First-principles data

Compound & Symmetry & Case & Method & Result \\
\hline
Hf$_3$Ag$_2$ & I4/mmm & - & DFT (r2SCAN) & resistivity times mean free path along worst axis 21.4 ×10⁻¹⁶ Ω m² \\
VNi$_{14}$Zn & P4/mmm & - & DFT (r2SCAN) & nearest neighbours (Ni–Ni) 2.45 Å; nearest neighbours (Ni–Zn) 2.48 Å; nearest neighbours (V–Ni) 2.48 Å \\
C$_{16}$H$_{12}$N$_2$O & P2$_1$ & - & r2SCAN+rVV10 & nearest neighbours (C–H) 1.08 Å; nearest neighbours (C–O) 1.23 Å; nearest neighbours (N–N) 1.35 Å; nearest neighbours (C–N) 1.36 Å; nearest neighbours (C–C) 1.38 Å \\
Sc$_6$Si$_2$AsSe$_3$ & C2/m & - & DFT (r2SCAN) & elastic constant (C44) 74.6 GPa; elastic constant (C55) 50.8 GPa; elastic constant (C66) 46.9 GPa; elastic constant (C15) 11.8 GPa; elastic constant (C25) -6.0 GPa; elastic constant (C35) -6.4 GPa \\
HgMnPoO6 & P312 & - & DFT (r2SCAN) & sizes of spin moments (with spin-orbit coupling, Mn) 2.43 μB \\
ordered Na$_{0.75}$Li$_{0.25}$I & Cmmm & - & r2SCAN shifted to the HSE06 gap with spin–orbit coupling & refractive index at long wavelengths 1.89; electronic permittivity 3.56; refractive index at 589 nm 1.94; birefringence at long wavelengths 0.001; birefringence at 589 nm 0.001; Abbe number 24 \\
La4SnBi2 & I-42d & - & r2SCAN+rVV10 & resistivity times mean free path along worst axis 54.6 ×10⁻¹⁶ Ω m²; spin polarisation of current 63 % \\
NiIr$_3$ & R$\bar{3}$m & - & DFT (r2SCAN) & unscreened plasma energy of free electrons 7.99 eV; least unscreened plasma energy over polarisations 7.31 eV; plasmonic quality −ε1/ε2 at 633 nm 0.77; sunlight absorbed by an opaque piece 21 %; daylight through a 10 nm film 12 %; width of hyperbolic range 0.00 eV \\
Li$_3$Er$_3$SnS$_8$ & R$\bar{3}$m & - & DFT (r2SCAN) & nearest neighbours (Sn–S) 2.58 Å; nearest neighbours (Er–S) 2.68 Å; nearest neighbours (Li–S) 2.69 Å \\
ScCu$_9$Sn$_2$ & R$\bar{3}$m & 119Sn Mössbauer resonance & DFT (r2SCAN) & isomer shift against CaSnO3 or SnO2 (Sn) 1.95 mm/s; quadrupole splitting (Sn) 0.14 mm/s; field gradient Vzz (Sn) -1.69 ×10²¹ V/m²; field gradient's asymmetry (Sn) 0.00 \\
InSb(P$_2$O$_7$)$_2$ & Pna2$_1$ & - & DFT (r2SCAN) & shear modulus 50.5 GPa; Young's modulus 120 GPa; Poisson ratio 0.19; density 3.78 g/cm³; hydrostatic bulk modulus 63.3 GPa; universal anisotropy index 0.20 \\
RbMnPO$_4$ & P2$_1$ & - & hybrid DFT (HSE06) & calculated least direct gap 4.54 eV \\
Zn(NO$_3$)$_2$ (zinc dinitrate) & R3 & - & r2SCAN with spin–orbit coupling & valence spin splitting 8 meV; conduction spin splitting 0.00 meV \\
ScTaS$_4$ & C2/m & - & r2SCAN+rVV10 & volume 21.2 Å³/atom \\
Sr2AuSn & P4/mmm & - & DFT (r2SCAN) & nearest neighbours (Sr–Au) 3.31 Å; nearest neighbours (Sr–Sn) 3.50 Å \\
C$_{16}$H$_{11}$NO & P$\bar{1}$ & - & r2SCAN+rVV10 & volume 10.3 Å³/atom \\